Within r²SCAN+rVV10, a neutral Pb atom on Si's site in strained Si(001)-2x1:H (+1.5% in-plane, negative for compression) (2.44 nm² cell) is found to have a mean length of the Pb atom's bonds to the host (in the sixth atomic layer) of 2.59 Å and a mean length of the Pb atom's bonds to the host (in the ninth atomic layer) of 2.59 Å.